{"compound": "HfZr4O", "space_group": "Cc", "method": "r²SCAN", "formation energy from the elements [eV/atom]": -0.99}
{"compound": "LiSb4Te7", "space_group": "P-3m1", "system": "wavelength: 750, thickness: 10", "method": "r²SCAN+rVV10, from the optical spectrum", "plasma frequency of the Drude term [eV]": 1.69}
{"compound": "Cd(NH2)I", "space_group": "Pmma", "method": "r²SCAN+D4", "volumetric mass density [g/cm3]": 4.56, "ΔE vs. competing phases [meV atom⁻¹]": 6}
{"compound": "Sc3P2Te", "space_group": "P63/mmc", "system": "(10-11)-oriented surface", "method": "r²SCAN", "specific surface energy [J/m^2]": 1.08}
{"compound": "Ni3As2 (trinickel diarsenide)", "space_group": "Pm", "system": "NSP calculation", "measured": "Ni3As2 (tetragonal): density = 7.86 g/cm³ (273 K)", "method": "r²SCAN", "volumetric mass density [g/cm3]": 8.01, "E_coh per atom [eV/atom]": 4.10, "density of states at the Fermi level [per eV per atom]": 0.628}
{"compound": "ordered Sc0.25Al0.75N", "space_group": "Pmn21", "system": "temperature: 300", "method": "Boltzmann equation in r²SCAN", "r²SCAN-calculated mean κph at 300 K [W m⁻¹ K⁻¹]": 61.0, "κ_lat along the lowest-conductivity axis (T = 300 K, BTE, r²SCAN) [W m⁻¹ K⁻¹]": 52.88, "κL anisotropy (max/min) at 300 K from the r²SCAN phonon BTE": 1.27, "mean relative phonon linewidth at 300 K (BTE, r2SCAN) [%]": 0.40, "coherence fraction κC/(κP + κC) at 300 K from r2SCAN BTE calculations [%]": 1.00}
{"compound": "C (carbon)", "space_group": "Fd-3m", "measured": "C (diamond, Fd-3m): superconducting temperature = 4 K (boron-doped)", "method": "r²SCAN", "e-ph coupling parameter for 0.05 doped holes per atom using the r²SCAN functional": 0.397, "logarithmic average frequency of the Eliashberg function α²F(ω) from r2SCAN with 0.05 doped holes per atom [meV]": 121.8, "Tc (anisotropic, r2SCAN, 0.05 holes/atom) [K]": 4.7, "r2SCAN Tc for p-type doping of 0.05 holes per atom [K]": 5.3}
{"compound": "Zn4BeS5", "space_group": "I-4m2", "method": "r²SCAN+rVV10", "G-modulus [GPa]": 40, "Young modulus [GPa]": 103}
{"compound": "Na6GaNb3Si6O24", "space_group": "P1", "method": "r²SCAN", "compression modulus [GPa]": 109}
{"compound": "β-yttrium fluoride", "system": "(111)-oriented surface", "method": "r²SCAN", "specific surface energy [J/m^2]": 0.79}
{"compound": "YB12 (yttrium dodecaboride)", "space_group": "Fm-3m", "method": "r²SCAN, from the optical spectrum", "plasma frequency of the Drude term [eV]": 5.36}
{"compound": "Al2GeTe", "space_group": "I-42d", "method": "HSE", "atomic volume [Å^3/atom]": 26.8}